DFT results

LaZnAl2Si (space group I4mm); AM05; DOS within ~0.4 eV of EF 0.456 states/eV per atom
TaTi5O12 (space group C2/m), neutral Ti vacancy (site 3 of 3), 36-atom host supercell; WC; DOS within ~0.4 eV of EF 0.332 states/eV per atom
BaNb7O9 (space group P4/mmm); vdW-DF2; DOS within ~0.4 eV of EF 0.307 states/eV per atom
Hf2Si (space group I4/mcm), Ni atom occupying a Hf lattice site, doped with 6.25% nickel; AM05; DOS within ~0.4 eV of EF 0.616 states/eV per atom
YSc4 (space group I4/mmm), neutral Y-on-Sc antisite (next to 12 Sc), 25-atom cell; HISS; DOS within ~0.4 eV of EF 1.367 states/eV per atom
LaTiSb2 (space group P4/nmm), neutral Ti-on-La antisite defect, 32-atom host supercell; N12; DOS within ~0.4 eV of EF 0.928 states/eV per atom
MgZr2Sn (space group I4/mmm), neutral Mg-on-Sn antisite, 36-atom cell; r2SCAN+SOC; DOS within ~0.4 eV of EF 0.696 states/eV per atom
MnPt4Pd3 (space group I4/mmm); vdW-DF2; DOS within ~0.4 eV of EF 1.112 states/eV per atom; spin polarization near the Fermi level 14.41 %; largest local spin magnetic moment μ_spin 3.562 Bohr magnetons